{"compound": "Cl6GdNa3", "space_group": "No. 148", "method": "r2SCAN+rVV10", "bulk elastic modulus [GPa]": 24}
{"compound": "Ta2SeS2", "space_group": "P21/m", "method": "DFT-r2SCAN", "bulk elastic modulus [GPa]": 88}
{"compound": "BaI6Pt", "space_group": "No. 148", "method": "DFT-r2SCAN", "bulk elastic modulus [GPa]": 18}
{"compound": "NdGa", "space_group": "Cmcm", "system": "no spin", "method": "DFT-r2SCAN", "bulk elastic modulus [GPa]": 58}
{"compound": "cubic double perovskite Ba2NbO6Y", "method": "DFT-r2SCAN", "bulk elastic modulus [GPa]": 148}
{"compound": "FeNi5", "space_group": "No. 12", "method": "DFT-r2SCAN", "bulk elastic modulus [GPa]": 212}
{"compound": "Co2Y13", "space_group": "No. 2", "method": "DFT-r2SCAN", "bulk elastic modulus [GPa]": 39}
{"compound": "CsMo6Te7", "space_group": "No. 148", "method": "DFT-r2SCAN", "bulk elastic modulus [GPa]": 30}
{"compound": "half-Heusler GaLiSi", "method": "DFT-r2SCAN", "bulk elastic modulus [GPa]": 66}
{"compound": "NiRh5Ti2", "space_group": "No. 55", "method": "DFT-r2SCAN", "bulk elastic modulus [GPa]": 246}
{"compound": "BF5Li2", "space_group": "No. 141", "method": "r2SCAN+rVV10", "bulk elastic modulus [GPa]": 56}
{"compound": "V2OF8", "space_group": "P2/c", "method": "r2SCAN+U", "bulk elastic modulus [GPa]": 8}